formula; space group; system; method; result
Ge4N4OS; Cm; neutral Ge vacancy (4-fold site), 30-atom cell, from the pure elements; PET-OMat-S (machine-learned potential); ΔEf 9.3 eV
Cd3SSeTe(0 1 0) slab; Imm2, orthorhombic; 4.4 Å slab; PET-MAD-S 1.6 (machine-learned potential); γ_surf 0.3 J m-2